transition-state theory on PBEsol run on a single Ta adatom on Hf(0001) (remark: the same calculation in r2SCAN+rVV10 missed its lab check on barriers; only a scale, as the barrier is under 3 kT) finished: hopping rate per path in the easiest direction at 100 °C = 7e+10 s⁻¹, hopping rate per path in the easiest direction at 250 °C = 1.6e+11 s⁻¹, hopping rate per path in the easiest direction at 400 °C = 2.6e+11 s⁻¹
r2SCAN run on amorphous 1:1:2 indium-gallium-zinc oxide, Ga atom (bonded to 4 O; 3.92 Å from the defect) at an O vacancy with one H 3.7 Å away (charge -1; as H on metal; the missing O was bonded to 2 Ga and 1 Zn; the metals nearest to the vacant site are Zn at 1.4 Å, In at 1.9 Å, Zn at 2.3 Å, Ga at 3.0 Å and Zn at 3.3 Å) (remark: such values missed their lab check; a learned potential made the glass; metals trap two of the electrons, and in HSE06 such forms are almost never as stable as charge +1) finished: ⁷¹Ga C_Q = 16.0 MHz, quadrupole asymmetry parameter η = 0.46
HSE06 on r2SCAN geometries run on amorphous 3:1:2 indium-gallium-zinc oxide, O atom (bonded to 1 In, 2 Ga and 1 Zn; 2.83 Å from the defect) at interstitial H (charge +1; as a hydroxyl; nearest metals Zn at 2.5 Å, In at 2.5 Å, In at 2.8 Å, In at 2.9 Å and Ga at 2.9 Å) (remark: such values missed their lab check; a learned potential made the glass) finished: nuclear quadrupole coupling constant C_Q of ¹⁷O = 3.35 MHz
r2SCAN+rVV10 with HSE06 band edges run on galena (PbS) (Fm-3m, No. 225), substitutional I impurity at the S site (IS), under the most favourable growth conditions for the dopant, Δμ_I = -1.1 eV and Δμ_S = -1.34 eV relative to the elemental phases (remark: not checked against measurements) finished: defect formation energy ΔHD,q (q = +1, EF = EV) = 0.00 eV, defect formation energy E^f for a mid-gap Fermi level = 0.40 eV